Calculated properties

Co3Be2Si in P-3m1 was studied in r²SCAN, where its spin polarisation of the current, negative for the minority spin equals 0.00 %, its lowest plasma frequency of any direction equals 5.15 eV, its highest plasma frequency of any direction equals 5.38 eV, its resistivity times mean free path equals 11.5 10⁻¹⁶ Ω m², its resistivity times mean free path, along the best axis equals 11.3 10⁻¹⁶ Ω m² and its resistivity times mean free path, along the worst axis equals 11.8 10⁻¹⁶ Ω m².
Interstitial H in vaterite-type YBO3 in C2/c was studied in the study of a defect (r2SCAN, against HSE06's band edges), where its defect's formation energy in mid-gap, under the growth that favours it equals 1.77 eV.
Within r2SCAN+rVV10, the (102) surface of Sn9Te10 in P4/mmm is found to have a surface energy of 0.4 J/m2.
Within r2SCAN+rVV10, K4SiSeS3 in P-43n is found to have a hole self-trapping energy of 0.54 eV and a depth of the self-trapped hole's level of 1.35 eV.
Within r²SCAN, Ba4Mg3Al4O12 in I4/mmm is found to have a density of 3.22 g/cm³, an energy above competing phases of 188 meV/atom and a cohesive energy of 5.55 eV/atom.
Ni2SiP in Pbcm was studied in r²SCAN, where its density equals 5.92 g/cm³, its energy above competing phases equals 60 meV/atom, its cohesive energy equals 4.76 eV/atom and its states at Fermi level equals 0.53 per eV per atom.
HfMo15C8 in P1 was studied in r²SCAN, where its shear modulus equals 152 GPa and its Young's modulus equals 390 GPa.
Within HSEsol, Cu16Cd8Si7PoTe32 in P-42m is found to have a volume of 28 Å³/atom.
Within r2SCAN+rVV10, the neutral Se vacancy in Sr4AcAsSe4 in P21/m is found to have a change of the net moment by a vacancy of 0.00 μB.
NiPt2(210) in Pnma was studied in r²SCAN, where its surface energy equals 1.7 J/m2.
Ba3Nb8HO13 in Cmmm (double counting: following, kelvin: 600) was studied in r2SCAN+DMFT at 600 K, paramagnetic, where its paramagnet's gap by DMFT equals 0.0 eV, its mass enhancement by DMFT equals 1.12, its electronic heat capacity coefficient γ by DMFT, per formula unit equals 11.5 mJ/(mol K²), its paramagnet's largest lasting local moment along one axis by DMFT equals 0.10 μB and its largest instantaneous local moment along one axis by DMFT equals 1.52 μB.
La3Te3S in R3c was studied in r2SCAN+rVV10, where its formation energy equals -2.0 eV/atom.